Computed values

crystal; space group; method; result
orthorhombic HfTi₃N₂; Amm2; the Boltzmann equation for a metal (on r2SCAN's electron-phonon coupling, with PBEsol's spin-orbit correction); "electronic mean free path ℓ at T = 300 K from r²SCAN, with any spin–orbit coupling correction included 5.1 nm; intrinsic (phonon-limited) resistivity ρe-ph at T = 300 K (r²SCAN plus SOC correction, if any) 28.81 μΩ-cm; r2SCAN resistivity of a square wire of width 8 nm at 300 K, including any spin-orbit correction 21.1 μΩ-cm; electron Drude lifetime τD at T = 300 K from r2SCAN, with spin–orbit correction if any 12.0 fs; ratio of the largest to the smallest principal resistivity 3.36; lowest principal resistivity ρ_min at 300 K (phonon scattering only) 15.64 μΩ-cm"
TiWB2; Amm2; r²SCAN; "crystallographic density Dx 10.27 g/cm³; energy relative to competing phases 11 meV/atom; cohesive energy Ec 7.08 eV atom⁻¹; electronic density of states at the Fermi level N(EF) 0.18 per eV per atom"
tetragonal In₄AsSe₃; I4/mmm; phonons alone in r2SCAN, at 300 K; "electronic mean free path ℓ at T = 300 K from r²SCAN, with any spin–orbit coupling correction included 5.5 nm; intrinsic (phonon-limited) resistivity ρe-ph at T = 300 K (r²SCAN plus SOC correction, if any) 25.67 μΩ-cm"
monoclinic HfZr₂C₂(101̄) slab; C2/c; r²SCAN; specific surface energy 1.81 J/m2
tetragonal Ba₂TeF₂(102) slab; I4/mmm; r2SCAN+rVV10; specific surface energy 0.60 J/m2
ScAlO₃ perovskite; Pnma; HSE06; calculated bandgap energy 6.58 eV
tetragonal Ba₂CuUO₆; I4/m; r²SCAN; "crystallographic density Dx 7.51 g/cm³; energy relative to competing phases 21 meV/atom; cohesive energy Ec 5.88 eV atom⁻¹"
cubic Mg₃CdS₄(100) slab; P4̄3m; r2SCAN+rVV10; specific surface energy 1.01 J/m2